Calculated properties

r2SCAN+rVV10 gives Pca21-phase HfO2 in which Zr fills adjacent cation planes normal to b in turn, on 25% of the cation sites (no external stress, supercell composition Hf24Zr8O64) an effective coordination number of Zr of 6.8, a mean bond length of Zr of 2.145 Å, an effective coordination number of Hf of 6.8, a mean bond length of Hf of 2.133 Å, an effective coordination number of O of 3.4 and a mean bond length of O of 2.134 Å.